{"compound": "SBr₂·H₂O", "space_group": "P2₁, #4", "method": "r2SCAN+D4", "theoretical energy band gap [eV]": 1.75}
{"compound": "Ac₃SiBi₂", "space_group": "C2/m, #12", "method": "DFT (r2SCAN)", "mean atomic volume [A^3/atom]": 37.6}
{"compound": "SrCrTeO6", "space_group": "P312", "method": "DFT (r2SCAN)", "remark": "the magnetic order is undecided", "maximum atomic magnetic moment μ_max [Bohr magnetons]": 1.65, "magnetic polarization J [T]": 0.19, "lowest energy among non-FM spin configurations, referenced to FM [meV per magnetic atom]": 0.0}
{"compound": "Ca₂YSbO₆", "space_group": "C2/m, #12", "method": "r2SCANh", "theoretical smallest direct band-gap energy E_g,dir [eV]": 5.62, "crystal density [g/cc]": 4.87}